Computed values

TiNbN₂ in P4/mmm was studied in r2SCAN, where its volume equals 10 Å³ per atom.

ScSi₂NbO₈ in I4̄m2 (ε_biax = -2.4% in the (110) plane) was studied in r2SCAN, where its volume equals 10 Å³ per atom.